Calculated properties

According to DFT (r2SCAN), Bi1 Sc4 Te3 (Pmmm) has a density of 6.163 g/cm³, a mean distance to the nearest neighbour of 2.959 Å, a lattice constant a of 4.187 Å, a lattice constant b of 5.928 Å, a lattice constant c of 8.377 Å and a mean distance from Te to its 6 nearest neighbours of 2.962 Å.
At the hybrid DFT (HSE06) level, a neutral Ga-on-Rh antisite defect in Ga3 Pd1 Rh2 Sc3 (P31m) (calculated in a cell of 27 atoms) shows a density of states within about 0.4 eV of the Fermi level of 0.491 states/eV per atom.